As1 Se3 Ti3(0001) (P63/m, No. 176), 8.8 Å thick by rMS-RPBEl -> work function φ 4.30 eV
Co2 Ni1 Ta1 (R-3m, No. 166) by MACE-MPA-0 (machine-learned potential) -> V/N 12.2 Å³/atom
La3Y2Au3 (Immm), (001) surface, 10.9 Å film by HSE06 hybrid DFT -> calculated E_gap 0.00 eV
Ga2 Nb2 Ti1 (P4/mbm, No. 127) by DFT (PBEsol) (remark: without LO-TO splitting) -> highest-frequency Γ mode without LO–TO splitting 316 cm-1
Pb1 Yb1(110) (P4/mmm, No. 123), 10.0 Å thick by r²SCAN+SOC (remark: doubtful: it includes the strain energy of another functional's geometry) -> specific surface energy 0.62 J m-2
Pb4 S4 Sn1 Te1 (R3m, No. 160) by DFT (PBEsol) -> formation enthalpy -0.49 eV atom⁻¹
N6 Sc1 Zr5(010) (C2/m, No. 12), 14.5 Å thick by v2-sregTM (remark: doubtful) -> electronic density of states near the Fermi level (within about 0.2 eV) 0.366 states/eV per atom
Li1 O2 Rb1 Zn1(100) (I-4m2, No. 119), 7.0 Å thick by HSE06 hybrid DFT -> calculated E_gap 3.12 eV
O8 Se3 Te1 (Pm, No. 6) by evGW@r²SCAN -> lowest photon energy hν with α ≥ 10 μm⁻¹ 6.093 eV, reflectance R at λ = 589 nm 11.01 %, real part of the complex refractive index at 589 nm 1.993, optical constant k at λ = 589 nm 0.000, real part of the complex refractive index at 193 nm 3.065, optical constant k at λ = 193 nm 0.464
Mg2 S1 Te1(110) (I-42d, No. 122), 8.6 Å thick by HISS -> calculated E_gap 3.82 eV
Ge4 Ni1 Pd1 Zr2 (Pm, No. 6) by HSEsol -> electronic density of states near the Fermi level (within about 0.4 eV) 0.254 states/eV per atom
VSiGe (P3112) by v2-sregTM -> electronic density of states near the Fermi level (within about 0.4 eV) 0.481 states/eV per atom
Mg5PdIn (P4/mmm), Ag substituting for In, 1 in 4 by optB86b-vdW (remark: doubtful: it includes the strain energy of another functional's geometry) -> substitution energy 0.16 eV
Na1 S1 Se1 Y1(11-20) (R3m, No. 160), 4.0 Å thick by HSE06 hybrid DFT -> IP 6.18 eV
B2 Mg1 S4 (I4/m, No. 87), neutral vacancy on the S sublattice (VS), 56-atom host supercell, chemical potentials taken from the elemental phases by WC (remark: doubtful: it includes the strain energy of another functional's geometry) -> formation energy E_f 3.50 eV
Nb8V (I4/mmm), neutral Nb vacancy (14-fold site), 27-atom cell, V-rich by HSE06 hybrid DFT (remark: doubtful: it includes the strain energy of another functional's geometry) -> formation energy E_f 3.20 eV
Mo1 Nb1 P3 Ta1 (Cm, No. 8) by PET-OMat-S (machine-learned potential) -> bulk modulus 194 GPa
Na2 O6 Si1 Te1 (R3, No. 146), Cl substituting for O (ClO) (4-fold site), site fraction 1/24 by MVS -> total spin moment ms of the cell 1.004 μ_B, highest spin moment of any atom 0.264 μ_B
Br2 Cl4 Cs2 V1(100) (I4/mmm, No. 139), 11.0 Å thick by HSE06 hybrid DFT -> calculated E_gap 2.06 eV
Nb1 Sn2 (Fddd, No. 70) by r2SCAN meta-GGA -> bulk modulus 104 GPa
Y2PtSi3 (P6/mmm), Zn substituting for Si, 1 in 12 by vdW-DF3-opt2 -> electronic density of states near the Fermi level (within about 0.4 eV) 0.385 states/eV per atom
Fe2 Ni3 Pt3 (F222, No. 22), neutral antisite Ni on the Pt sublattice (NiPt) (next to 4 Fe, 4 Ni and 4 Pt), 32-atom supercell by r²SCAN+rVV10 -> electronic density of states near the Fermi level (within about 0.4 eV) 0.630 states/eV per atom, near-EF spin polarization -58.01 %, total spin moment ms of the cell 41.55 μ_B, highest spin moment of any atom 3.416 μ_B
Pt1 Sc1 Sn1(110) (F-43m, No. 216), 11.2 Å thick by DFT (PBEsol) -> work function φ 3.99 eV
Co1 Mn1(10-10) (P-3m1, No. 164), 4.2 Å thick by DFT (PBEsol) (remark: doubtful) -> mean nearest-neighbor separation 2.368 Å, separation of the film's two opposite outermost atomic planes 2.699 Å, min. internuclear distance 2.361 Å